crystal, space group, system, method, remark, result
BN, F-43m, "recoil event initiated on the boron sublattice, bonded to 4 N, 184-atom cell at 0 K, kicked along [-1 0.15 0.55], 46° from pointing at a bonded neighbour, on a line that passes 0.7 Å from the N atom 2.9 Å ahead, one trajectory after a recoil of 97.2 eV", r2SCAN molecular dynamics, -, distance between the recoiling atom and its original site 258.46 fs into the recoil 2.53 Å
W, Pm-3n, "interstitial helium (He_{i}), another low site, He next to 4 W, 1.61 Å from the nearest ideal W site", PBEsol on rescaled r2SCAN geometries, not checked against measurements, energy relative to the most stable r2SCAN site (He with 4 W neighbors) excluding zero-point energy 0.10 eV
β-Si3N4(0001) covered with NH2 (6.0 nm⁻²) and NH (6.0 nm⁻²), -, "band of the rock of CH3 bonded to N (mixed with the antisymmetric N-C stretch of CH3 bonded to N; the 4th highest in wavenumber of 4 such; one mode per cell) at the reacting site after the step N-H* + SiMe2(NMe2)2 → N-SiMe2(NMe2)* + HNMe2, 1.5 nm² cell", DFT-PBEsol, "not checked against measurements; the product may have lower forms; rough, from few k-points", IR intensity per cell summed over both in-plane directions 0.9 km/mol
4H-SiC, P63mc, "interstitial Ir, 4H polytype, charge 0, spin 1/2, about C1 symmetry, nucleus: C with 4 Si at 1.82 to 2.06 Å and 1 Ir at 2.15 Å, 3.36 Å from the atom with the most spin", DD-PBE0 on HSE06 geometries, -, isotropic ¹³C hyperfine coupling constant 0.44 MHz; axial component b of the carbon-13 hyperfine tensor (A∥ = a + 2b) 6.44 MHz; ∫(ρ↑ − ρ↓) dV over the atom's Voronoi cell 0.064 electrons